DFT results

CHCHCCHCHCHC/Pt(111); rev-vdW-DF2; shortest bond from adsorbate C to surface Pt: 1.97 Å; longest C-C bond length within the adsorbate: 1.47 Å